Q: What does PBE give for ordered Zr0.5Ti0.5O2 [I-4m2, tetragonal]?
A: The lattice parameter a is 3.919 angstrom and the cell length c is 10.25 angstrom.

Q: What does PBE give for a nitrogen-on-oxygen substitution (site 1 of 3) in β-Ga2O3 (sublattice concentration 1/18)?
A: The lattice parameter a is 12.53 angstrom, the b is 3.095 angstrom, the cell length c is 5.852 angstrom, the average distance from the dopant site to its 3 nearest neighbors is 1.922 angstrom and the change in cell volume per atom is 0.620 %.

Q: What does PBEsol give for a carbon-on-nitrogen substitution (site 3 of 8) in ordered Ge0.5Si2.5N4 [Pm, monoclinic] (sublattice concentration 1/16)?
A: The lattice parameter a is 7.709 angstrom, the b is 2.959 angstrom, the cell length c is 7.701 angstrom, the average distance from the dopant site to its 3 nearest neighbors is 1.824 angstrom and the change in cell volume per atom is 1.254 %.

Q: What does PBEsol give for a nickel-on-platinum substitution (next to 2 Li and 10 Pt) in LiPt7 [Fm-3m, cubic] (sublattice concentration 1/28)?
A: The lattice parameter a is 7.725 angstrom, the average distance from the dopant site to its 12 nearest neighbors is 2.701 angstrom and the change in cell volume per atom is -0.854 %.